DFT results

According to DFT (PBEsol), the (101) surface of Sc5Ag4Zn [P4/mmm] (13.2 Å film) has a work function Φ of 3.57 eV.

At the rMS-RPBEl level, a (001) surface slab of NbIr (roughly 10 Å in thickness, outermost Nb sites occupied by Hf) shows a work function Φ of 3.83 eV.

At the DFT (PBEsol) level, the (10-10) surface plane of RhIn2 [P-62m] (6.4 Å slab) shows a work function Φ of 4.41 eV.

According to DFT-LDA, the (10-10) surface plane of SrNiCu2Ga4 [R-3m] (5.9 Å slab) has a work function Φ of 4.20 eV.

According to DFT (r2SCAN), the (101) surface plane of Co2ZnAl3 [P4/mmm] (10.9 Å slab) has a work function Φ of 4.15 eV.

According to r2SCAN+SOC, the (110) surface plane of Nb8Au [I4/mmm] (20.5 Å slab) has a work function Φ of 4.51 eV.

At the HSE03 level, the (100) surface plane of Mn3B4 [Immm] (7.3 Å slab) (remark: doubtful) shows a work function Φ of 4.31 eV.

At the SCAN+rVV10 level, the (100) surface plane of ZrRhPdAl [I-4m2] (6.2 Å slab) shows a work function Φ of 4.10 eV.